Q: What does PBEsol give for O diffusion along the (21-31) twin boundary in hcp Ru (remark: the same calculation in r2SCAN missed its lab check)?
A: The activation energy for diffusion along [$\bar{1}$2$\bar{1}$$\bar{3}$] (including any defect formation energy) is 0.58 eV, the activation energy including any defect formation (in the plane, perpendicular to [-12-1-3]) is 1.75 eV, the activation energy in the easiest direction minus the bulk value is -0.46 eV and the Q$_{gb}$,min − Q$_{bulk}$ + E$_{seg}$ is -2.66 eV.

Q: What does r2SCAN give for Pt in an interstitial position (Pt$_{i}$) in anatase TiO$_2$ (at the lowest point of the migration energy curve) (remark: not checked against measurements)?
A: The relaxation volume in charge state +2 with the Fermi level at the valence band maximum is 11.1 Å3 and the relaxation volume (charge state +2, electron reservoir at the CBM) is 10.0 Å3.